DFT results

tetragonal C$_3$Hf$_4$N$_4$Ti$_3$ in No. 107 / PET-OMat-S (machine-learned potential) / lowest Γ-point phonon frequency excluding acoustic modes (imaginary reported as negative) 74.35 cm⁻¹
cubic CoTi in No. 221, -4.5% isotropic strain within the (001) plane / PBEsol (remark: doubtful) / lowest Γ-point phonon frequency excluding acoustic modes (imaginary reported as negative) 225.3 cm⁻¹